First-principles data

Within DFT-PBE, AlGa2O12Tl3Zn3 [#8] is found to have an energy relative to the composition-weighted average of ZnTlGaO4 and ZnTlAlO4 in their R3m forms of -1.430 meV per atom.